Simulation summary

When a (10-10)-oriented surface of Ru<sub>3</sub>Ta (No. 187) (TaRu-terminated, with 2 Ru beneath and, on the other side, terminated by 2 Ru, with TaRu beneath) is calculated with r²SCAN, the mean surface energy is 2.54 J/m² and the mean tensile surface stress averaged over directions is 3.9 N/m.
When a (001)-oriented surface of Zr<sub>8</sub>C<sub>3</sub>N<sub>2</sub> (No. 12) (terminated by 4 Zr, with C<sub>2</sub>N<sub>2</sub> beneath and, on the other side, C-terminated, with 4 Zr beneath) is calculated with r²SCAN, the mean surface energy is 2.30 J/m² and the mean tensile surface stress averaged over directions is 1.4 N/m.
When a (0001)-oriented surface of Al<sub>3</sub>NiSc<sub>3</sub>Ge<sub>2</sub> (No. 189) (Sc<sub>3</sub>Ni-terminated, with Al<sub>3</sub>Ge<sub>2</sub> beneath and, on the other side, Al<sub>3</sub>Ge<sub>2</sub>-terminated, with Sc<sub>3</sub>Ni beneath) is calculated with r²SCAN, the mean surface energy is 1.93 J/m² and the mean tensile surface stress averaged over directions is 2.1 N/m.
We ran r²SCAN on a (101)-oriented surface of CoCu<sub>2</sub>Sr<sub>2</sub>O<sub>2</sub>S<sub>2</sub> (No. 139) (S-terminated, with Cu beneath and, on the other side, CoO-terminated, with S beneath) and found that its mean surface energy is 0.88 J/m², its filled surface states above valence top is 0.32 eV and its mean tensile surface stress averaged over directions is 1.2 N/m.
When a (100)-oriented surface of Zr<sub>6</sub>O<sub>11</sub> (No. 25) (Zr<sub>3</sub>O<sub>6</sub>-terminated, with Zr<sub>3</sub>O<sub>5</sub> beneath and, on the other side, Zr<sub>3</sub>O<sub>5</sub>-terminated, with Zr<sub>3</sub>O<sub>6</sub> beneath) is calculated with r²SCAN, the mean surface energy is 1.48 J/m² and the mean tensile surface stress averaged over directions is 2.2 N/m.
We ran r²SCAN on a (101)-oriented surface of AlHfSc<sub>2</sub>C (No. 123) (ScHf-terminated, with ScAlC beneath and, on the other side, ScAlC-terminated, with ScHf beneath) and found that its mean surface energy is 2.32 J/m² and its mean tensile surface stress averaged over directions is 1.2 N/m.
We ran r²SCAN on a (10-10)-oriented surface of AlNiLa<sub>3</sub>S<sub>7</sub> (No. 173) (S-terminated, with 2 Ni beneath and, on the other side, S-terminated, with LaS beneath) and found that its mean surface energy is 0.80 J/m², its filled surface states above valence top is 0.47 eV, its empty surface states below conduction bottom is 0.26 eV and its mean tensile surface stress averaged over directions is 0.2 N/m.
We ran r²SCAN on a (001)-oriented surface of Al<sub>7</sub>CuLaCa (No. 99) (Cu-terminated, with 2 Al beneath and, on the other side, Ca-terminated, with Al beneath) and found that its mean surface energy is 1.24 J/m² and its mean tensile surface stress averaged over directions is -0.5 N/m.
When the (11-1) surface plane of Ba2LaRuO6 (C2/m, monoclinic) (O termination above 2 Ba and, on the other side, O termination above LaRuO2) is calculated with r²SCAN, the mean surface energy is 0.92 J/m², the filled surface states above valence top is 0.26 eV and the mean tensile surface stress averaged over directions is 1.0 N/m.
When a (10-10)-oriented surface of ZnY<sub>6</sub>Ge<sub>2</sub>S<sub>14</sub> (No. 143) (S-terminated, with S and Y beneath) is calculated with r²SCAN, the mean surface energy is 0.67 J/m², the filled surface states above valence top is 0.43 eV and the mean tensile surface stress averaged over directions is 1.5 N/m.
We ran r²SCAN on a (10-11)-oriented surface of Ni<sub>5</sub>Pr (No. 191) (terminated by a half layer of Ni, with Ni and Ni beneath and, on the other side, terminated by a half layer of Ni, with PrNi<sub>2</sub> beneath) and found that its mean surface energy is 2.01 J/m² and its mean tensile surface stress averaged over directions is 1.6 N/m.
When a (110)-oriented surface of MgCu<sub>2</sub>SiTe<sub>3</sub>S (No. 8) (terminated by a half layer of Mg, with Te beneath) is calculated with r2SCAN+rVV10, the mean surface energy is 0.52 J/m² and the mean tensile surface stress averaged over directions is 0.4 N/m.